First-principles data

## ThCu2Rb2Se4 (C2/m)
r²SCAN+rVV10 shifted to the HSE06 gap results
refractive index at 589 nm normal to the ab plane: 2.51
real part of the refractive index for E ∥ b at 589 nm: 2.71
refractive index at 589 nm for light polarized along a: 2.85

## CoBiTlF6 (P3)
r²SCAN+U shifted to the HSE06 gap results
n(E ⊥ c) at 589 nm: 1.75
c-axis refractive index at 589 nm: 1.70

## C10H18Cl3N2O5Tb (P-1)
r²SCAN+rVV10 shifted to the HSE06 gap results
refractive index at 589 nm for light polarized at 26° to a: 1.60
refractive index (589 nm, 25° from c): 1.81
refractive index at 589 nm in a direction 13° from the b axis: 1.95

## WMnZn2N4 (I-42m)
r²SCAN shifted to the HSE06 gap results
n(E ⊥ c) at 589 nm: 2.77
c-axis refractive index at 589 nm: 2.66

## ScVIr2Sb2 (Pmn21)
r²SCAN shifted to the HSE06 gap results
refractive index at 589 nm for light polarized along a: 5.70
real part of the refractive index for E ∥ b at 589 nm: 5.37
c-axis refractive index at 589 nm: 5.56

## SnB12H12 (C2/c)
r²SCAN shifted to the HSE06 gap results
refractive index at 589 nm normal to the ab plane: 2.01
real part of the refractive index for E ∥ b at 589 nm: 2.03
refractive index at 589 nm for light polarized along a: 2.08

## Ba2CaB2O6 (R-3m)
r²SCAN shifted to the HSE06 gap results
n(E ⊥ c) at 589 nm: 1.82
c-axis refractive index at 589 nm: 1.73

## Ca3Tl2Br8 (C2/m)
r²SCAN shifted to the HSE06 gap + spin-orbit coupling results
real part of the refractive index for E ∥ b at 589 nm: 1.88
refractive index (589 nm, 8° from c): 1.88
n (λ = 589 nm, E nearly ⊥ bc): 1.92

## ScCuSrS3 (P21/m)
r²SCAN shifted to the HSE06 gap results
refractive index at 589 nm for light polarized at 30° to a: 2.55
real part of the refractive index for E ∥ b at 589 nm: 2.71
refractive index (589 nm, 46° from c): 2.85

## Ag2AcBSe4 (I222)
r²SCAN shifted to the HSE06 gap results
refractive index at 589 nm for light polarized along a: 3.11
real part of the refractive index for E ∥ b at 589 nm: 3.20
c-axis refractive index at 589 nm: 2.99

## C10H14O2 (P21/c)
r²SCAN+rVV10 shifted to the HSE06 gap results
real part of the refractive index for E ∥ b at 589 nm: 1.65
refractive index at 589 nm for light polarized at 10° to a: 1.71
refractive index (589 nm, 21° from c): 1.85

## CsUF6 (R-3)
r²SCAN+U shifted to the HSE06 gap results
n(E ⊥ c) at 589 nm: 1.55
c-axis refractive index at 589 nm: 1.57

## arsenic triacetate (R3c)
r²SCAN+rVV10 shifted to the HSE06 gap results
n(E ⊥ c) at 589 nm: 1.66
c-axis refractive index at 589 nm: 1.59

## CsCaGaS3 (Cmcm)
r²SCAN+rVV10 shifted to the HSE06 gap results
refractive index at 589 nm for light polarized along a: 2.14
real part of the refractive index for E ∥ b at 589 nm: 2.09
c-axis refractive index at 589 nm: 2.15

## FeCaTlCl5 (C2/c)
r²SCAN+U+rVV10 shifted to the HSE06 gap results
refractive index (589 nm, 19° from c): 1.79
refractive index at 589 nm for light polarized at 41° to a: 1.81
real part of the refractive index for E ∥ b at 589 nm: 1.83

## ZnInVF6 (C2)
r²SCAN+U shifted to the HSE06 gap results
refractive index at 589 nm for light polarized at 43° to a: 1.62
real part of the refractive index for E ∥ b at 589 nm: 1.65
refractive index (589 nm, 44° from c): 1.66

## Cu2LiRbCl4 (I222)
r²SCAN+rVV10 shifted to the HSE06 gap results
refractive index at 589 nm for light polarized along a: 1.77
real part of the refractive index for E ∥ b at 589 nm: 1.76
c-axis refractive index at 589 nm: 1.77

## PdCdCsBr6 (C2)
r²SCAN+rVV10 shifted to the HSE06 gap results
refractive index (589 nm, 3° from c): 2.18
n (λ = 589 nm, E nearly ⊥ bc): 2.24
real part of the refractive index for E ∥ b at 589 nm: 2.29

## PbCs2I2Br2 (I4/mmm)
r²SCAN+rVV10 shifted to the HSE06 gap results
n(E ⊥ c) at 589 nm: 2.11
c-axis refractive index at 589 nm: 2.10

## BaFe(PO4)(OH) (P212121)
r²SCAN+U shifted to the HSE06 gap results
refractive index at 589 nm for light polarized along a: 1.77
real part of the refractive index for E ∥ b at 589 nm: 1.77
c-axis refractive index at 589 nm: 1.78

## PtScTaO6 (P42nm)
r²SCAN shifted to the HSE06 gap results
n(E ⊥ c) at 589 nm: 2.37
c-axis refractive index at 589 nm: 2.53

## NpH2P2O6 (C2/m)
r²SCAN+rVV10 shifted to the HSE06 gap results
c-axis refractive index at 589 nm: 1.65
real part of the refractive index for E ∥ b at 589 nm: 1.72
refractive index at 589 nm for light polarized along a: 1.73

## KYSe2O8 (C2/m)
r²SCAN shifted to the HSE06 gap results
n (λ = 589 nm, E nearly ⊥ bc): 1.62
real part of the refractive index for E ∥ b at 589 nm: 1.62
refractive index (589 nm, 5° from c): 1.65

## SnBe2SiP4 (I-4)
r²SCAN shifted to the HSE06 gap results
n(E ⊥ c) at 589 nm: 3.36
c-axis refractive index at 589 nm: 3.25

## orthorhombic dysprosium aluminate
r²SCAN shifted to the HSE06 gap results
refractive index at 589 nm for light polarized along a: 1.93
real part of the refractive index for E ∥ b at 589 nm: 1.91
c-axis refractive index at 589 nm: 1.94

## Fe2Mn3Li5O10 (P-1)
r²SCAN+U shifted to the HSE06 gap results
refractive index at 589 nm for light polarized at 24° to a: 2.23
n (λ = 589 nm, E nearly ⊥ ab): 2.26
refractive index at 589 nm in a direction 34° from the b axis: 2.44

## Ca2AcSbO6 (Pc)
r²SCAN shifted to the HSE06 gap results
n (λ = 589 nm, E nearly ⊥ ab): 1.91
real part of the refractive index for E ∥ b at 589 nm: 1.92
refractive index at 589 nm for light polarized at 7° to a: 1.93

## Na2Ba(SeO3)2 (P-1)
r²SCAN shifted to the HSE06 gap results
refractive index (589 nm, 18° from c): 1.65
refractive index at 589 nm for light polarized at 53° to a: 1.78
refractive index at 589 nm in a direction 23° from the b axis: 1.80

## Ba2CmTaO6 (R-3)
r²SCAN shifted to the HSE06 gap results
n(E ⊥ c) at 589 nm: 2.09
c-axis refractive index at 589 nm: 2.07

## FeBe2F6 (C2/c)
r²SCAN+U shifted to the HSE06 gap results
real part of the refractive index for E ∥ b at 589 nm: 1.40
refractive index (589 nm, 34° from c): 1.40
refractive index at 589 nm for light polarized at 15° to a: 1.41

## C7H4CuN4O3 (P-1)
r²SCAN+rVV10 shifted to the HSE06 gap results
refractive index at 589 nm for light polarized at 16° to a: 1.57
refractive index (589 nm, 29° from c): 1.92
refractive index at 589 nm in a direction 29° from the b axis: 2.12

## Ag2BaGeS4 (I222)
r²SCAN shifted to the HSE06 gap results
refractive index at 589 nm for light polarized along a: 2.60
real part of the refractive index for E ∥ b at 589 nm: 2.59
c-axis refractive index at 589 nm: 2.44